Simulation summary

Formula; Space group; Functional; Remark; Result
TlPa3O8(0001) surface; P6_3/mmc, no. 194; r²SCAN+rVV10; -; ionization potential 5.8 eV
CaAlSiN3; Cc, no. 9; hybrid DFT (HSE06); -; volume 12 Å³ per atom
Cu10Al11SiO23F; Pm, no. 6; r²SCAN+U+rVV10; -; "barrier to sliding 1.67 meV/Å²; barrier to sliding, at the harder gap if there are two 1.67 meV/Å²"
TiGeF6(011) surface; P-1, no. 2; DFT (r2SCAN); -; surface energy 0.1 J/m²
Ni2ZnGe3; R-3m, no. 166; DFT (r2SCAN); -; net magnetic moment 0.0 μB per atom
Ag8Ru8O27; P1, no. 1; DFT (r2SCAN); -; net magnetic moment 0.0 μB per atom
ordered Ga0.5Al0.5Sb; R3m, no. 160; DD-r²SCANH with spin-orbit coupling; -; calculated band gap 0.8 eV
Ti4W6O25; Cmcm; DFT (r2SCAN); -; net magnetic moment 0.0 μB per atom
LiFeB2O5; P-1, no. 2; r²SCAN+U; -; "largest atomic moment 4.01 μB; magnetisation 0.00 T; lead of parallel spins over the best other order -10 meV per magnetic atom"
YICl2; Cmcm, no. 63; r²SCAN+rVV10; -; formation energy -2.3 eV per atom
PdTi7Si16O46(O2); P2, no. 3; r²SCANh; the magnetic order is undecided; net magnetic moment 0.0 μB per atom
Ba2Sr3V3O13; P-1; r²SCAN+U; -; bulk modulus 70 GPa
LaCu4Al; Cmmm, no. 65; DFT (r2SCAN); -; "shear modulus 44 GPa; Young's modulus 115 GPa"
Nb4WSiB2(102) surface; I4/mcm, no. 140; DFT (r2SCAN); -; surface energy 3.1 J/m²
NaSrCaSiO4F(110) surface; Fmmm, no. 69; DFT (r2SCAN); -; surface energy 0.9 J/m²
Ti3NbN4; Cmmm, no. 65; DFT (r2SCAN); -; net magnetic moment 0.0 μB per atom
NiCuZnAl(110) surface; F-43m, no. 216; the study of adsorption in HSE06+D4 (starting from r²SCAN's structures); -; adsorption energy of H by HSE06+D4 -0.39 eV
Cs2Pd3Te4; Fmmm, no. 69; a fit to the RPA's screening (on r²SCAN's bands); -; inverse range of the screening 1.17 Å⁻¹
Tl9GaTi3O12; P2_1, no. 4; derived from HSE06, and from the study of doping limits (r²SCAN, against HSE06's band edges); -; span between the two doping limits 0.16 eV
LiW3O9F; Cc, no. 9; DFT (r2SCAN); -; "shear modulus 41 GPa; Young's modulus 110 GPa"
NaY7Ag2Si6As4; Cm; a learned potential, on a structure that the potential relaxed and DFT didn't; -; "volume by a learned potential, on a structure that it relaxed and DFT didn't 21.62 Å³ per atom; formation energy by a learned potential, on a structure that it relaxed and DFT didn't -0.939 eV per atom; energy above rivals by a learned potential, on a structure that it relaxed and DFT didn't 67 meV per atom"
ordered Mg0.2Hg0.8S; I-4m2, no. 119; r²SCAN+rVV10; -; "density 6.57 g/cm³; energy above competing phases 50 meV/atom; cohesive energy 2.50 eV/atom"
Ba2HoInTe5; Cmc21; a fit to the RPA's screening (on r²SCAN's bands); -; inverse range of the screening 1.16 Å⁻¹
Hf4Ti2Os4Pd3; I4/mmm; DFT (r2SCAN); -; "density 14.69 g/cm³; cohesive energy 6.84 eV/atom; states at Fermi level 0.429 per eV per atom"